Calculated properties

Ag$_{2}$Br$_{6}$Mo, neutral Ag antisite on the Mo site in a sheet, calculated in a cell of 36 atoms by DFT-PBEsol → work function Φ 5.95 eV
PPt$_{6}$Y$_{2}$ (R$\bar{3}$m, rhombohedral), (0001) surface plane, 5.7 Å thick layer by N12 → work function Φ 4.62 eV
CuSc$_{2}$Y (Cmcm, orthorhombic), (110) surface plane, 12.7 Å thick layer by mBEEF → work function Φ 3.39 eV
Bi$_{2}$CoIn$_{6}$ (P$\bar{6}$2m, hexagonal), (10$\bar{1}$0) surface plane, 6.9 Å thick layer by r2SCAN+rVV10 → work function Φ 4.30 eV
InPt$_{2}$Sc, (110) thin film, roughly 7 Å in thickness, outermost In sites occupied by Sn by optB86b-vdW (remark: doubtful) → work function Φ 4.39 eV
MoO$_{6}$V$_{2}$ (P4$_{2}$/mnm, tetragonal), (100) surface plane, 9.3 Å thick layer by r2SCAN+rVV10 → work function Φ 5.88 eV
HfSi$_{2}$Ti$_{2}$ (P4/mbm, tetragonal), (100) surface plane, 3.4 Å thick layer by DFT-HSE06 → work function Φ 4.00 eV
BaNi$_{3}$P$_{2}$ (C2/m, monoclinic), (100) surface plane, 13.2 Å thick layer by DFT-r2SCAN → work function Φ 3.22 eV